Calculated properties

stibnite Sb2S3 (Pnma) | rev-vdW-DF2 | directionally averaged hole effective mass (harmonic mean) 0.905 m_e
ZrSnGe2Si4O16 (Cm) | PBEsol | directionally averaged hole effective mass (harmonic mean) 1.505 m_e | SnGeSi$_{2}$O$_{8}$–ZrGeSi$_{2}$O$_{8}$ mixing energy (Pm endmembers as reference) 3.839 meV atom⁻¹
monoclinic W$_{2}$S$_{2}$SeTe (Cm) | r2SCAN+D3(BJ) | directionally averaged hole effective mass (harmonic mean) 0.873 m_e
rhombohedral GeHfO$_{3}$ (R3m) | r2SCAN+D3(BJ) | directionally averaged hole effective mass (harmonic mean) 1.497 m_e
rhombohedral Cd$_{3}$Zn$_{2}$S$_{2}$Te$_{3}$ (R3m) | r²SCAN | directionally averaged hole effective mass (harmonic mean) 0.262 m_e
rhombohedral arsenic, 2D form, 2 ML | rVV10 | directionally averaged hole effective mass (harmonic mean) 0.699 m_e
monoclinic HfTeSe$_{4}$ (C2/m), 2D form, 2 ML | r²SCAN | directionally averaged hole effective mass (harmonic mean) 0.223 m_e
triclinic PtTeSe$_{4}$ (P$\bar{1}$), 2D form, 1L nanosheet | r2SCAN+D3(BJ) (remark: doubtful) | directionally averaged hole effective mass (harmonic mean) 0.931 m_e
monoclinic In$_{2}$HfSiO$_{7}$ (Cm) | r²SCAN (remark: doubtful) | directionally averaged hole effective mass (harmonic mean) 2.757 m_e
monoclinic LiScI$_{4}$ (C2/m) | HSE06+D3 (remark: doubtful) | directionally averaged hole effective mass (harmonic mean) 0.935 m_e
monoclinic HBiSe$_{2}$O$_{6}$ (Cc) | rVV10 (remark: doubtful) | directionally averaged hole effective mass (harmonic mean) 2.228 m_e
rhombohedral NaSrPb$_{3}$B$_{3}$N$_{6}$ (R$\bar{3}$m) | mTASK | directionally averaged hole effective mass (harmonic mean) 0.431 m_e
WMoS4 (Pc), sheet, 1 layer | LDA | directionally averaged hole effective mass (harmonic mean) 0.490 m_e
monoclinic KSbSSe (Cm) | PBEsol (remark: doubtful) | directionally averaged hole effective mass (harmonic mean) 1.318 m_e
orthorhombic Mg$_{4}$BiSbP$_{2}$O$_{12}$ (Amm2) | PBEsol (remark: doubtful) | directionally averaged hole effective mass (harmonic mean) 2.740 m_e
monoclinic Na$_{2}$ZnTiSSe$_{3}$ (Cm) | HSE06 (remark: doubtful) | directionally averaged hole effective mass (harmonic mean) 0.938 m_e